First-principles data

* Sn4Se3S2 in Cm: MS-B86bl (remark: doubtful: it includes the strain energy of another functional's geometry) ΔE_mix vs. I4/m Sn4S5 and I4/m Sn4Se5 2.038 meV per atom